Computed values

PbYGaO4 in I4mm; PBE; hole mass (harmonic mean over directions) 0.491 m_e
Mg2PCl in #160; PBE+D3 (remark: doubtful: the gap is so narrow that the bands may be inverted); hole mass (harmonic mean over directions) 0.348 m_e
K2IBr in #123; LDA (remark: doubtful); hole mass (harmonic mean over directions) 0.894 m_e
SnSiO4 in #5, ε_[010] = +1.6%, uniaxial; PBEsol (remark: doubtful); hole mass (harmonic mean over directions) 6.914 m_e